{"compound": "NaLiZn2I6", "space_group": "Cm", "method": "r²SCAN+D3(BJ)", "remark": "doubtful", "hole effective mass (harmonic mean over directions) [m₀]": 0.796}
{"compound": "V2HfO4", "space_group": "Imma, no. 74", "method": "optPBE-vdW", "hole effective mass (harmonic mean over directions) [m₀]": 0.899, "highest spin moment of any atom [μB]": 2.114}
{"compound": "YRbK2I6", "space_group": "R3, no. 146", "method": "DFT (r2SCAN)", "remark": "doubtful", "hole effective mass (harmonic mean over directions) [m₀]": 1.361}
{"compound": "Ag2Lu2Sr3O5Se2", "space_group": "I4/mmm, no. 139", "method": "DFT-PBEsol", "hole effective mass (harmonic mean over directions) [m₀]": 0.640, "Voigt–Reuss–Hill shear modulus [GPa]": 36.68, "Young's modulus E in the Hill approximation [GPa]": 96.38, "elastic stiffness coefficient c11 [GPa]": 144.6, "elastic stiffness coefficient c12 [GPa]": 93.06}
{"compound": "RbCsSe", "space_group": "F-43m, no. 216", "method": "DFT (LDA)", "remark": "doubtful", "hole effective mass (harmonic mean over directions) [m₀]": 2.110}
{"compound": "Zn5Mg2Se7", "space_group": "R3m, no. 160", "method": "DFT (r2SCAN)", "hole effective mass (harmonic mean over directions) [m₀]": 0.422}
{"compound": "MgCa3PSbI2", "space_group": "Pm, no. 6", "method": "TM", "hole effective mass (harmonic mean over directions) [m₀]": 0.525}
{"compound": "AuAsS2", "space_group": "Pm, no. 6", "method": "r²SCAN+D3(BJ)", "remark": "doubtful", "hole effective mass (harmonic mean over directions) [m₀]": 0.950}
{"compound": "PtSnZrSe6", "space_group": "Cm, no. 8", "method": "r²SCAN+D3(BJ)", "hole effective mass (harmonic mean over directions) [m₀]": 0.504}
{"compound": "AuLaSO2", "space_group": "P21, no. 4", "method": "DFT (r2SCAN)", "hole effective mass (harmonic mean over directions) [m₀]": 1.283, "largest normal-mode wavenumber at the simulation cell's Brillouin-zone center [cm^-1]": 577.9, "mixing energy relative to LaAuO3 and LaAuS3 in the P21/m structure [meV atom⁻¹]": 195.7}
{"compound": "Ga4BAs5", "space_group": "R3m, no. 160", "method": "r²SCAN+D4", "remark": "doubtful: the gap is so narrow that the bands may be inverted", "hole effective mass (harmonic mean over directions) [m₀]": 0.119}
{"compound": "YKPo2", "space_group": "P63/mmc, no. 194", "method": "SG4", "hole effective mass (harmonic mean over directions) [m₀]": 0.294}